First-principles data

crystal & symmetry & case & theory & remark & result \\
\hline
CdZn$_5$Se$_4$Te$_2$ & Cm & substitutional gallium on the zinc site (site 5 of 5), 1/15 substitution & GGA-PBEsol & doubtful & energy of substitution 0.95 eV \\
TiMoCu & P4/nmm & - & MACE-MPA-0 (machine-learned potential) & - & min. optical phonon freq. at Γ (imag. as negative) 96.12 cm^-1 \\